compound; space group; case; method; adhesion work on the Si(111) surface (r2SCAN meta-GGA) [J/m2]; wetting ratio W_ad/2γ with Si(111) (r²SCAN)
Hf₅Si₃; P6₃/mcm; partner: Si(111), face: (0 0 1); DFT-r2SCAN; 2.99; 0.73